Crystal & Symmetry & Functional & Absorption edge at α = 10 μm⁻¹ [eV] & Reflectance at 589 nm [%] & Index of refraction at 589 nm & Extinction coefficient at 589 nm & Index of refraction at 193 nm & Extinction coefficient at 193 nm \\
\hline
Ba₃ZnO₄ & Amm2 & GW (G₀W₀@r2SCAN) & 4.176 & 10.24 & 1.941 & 0.000 & 2.353 & 0.864 \\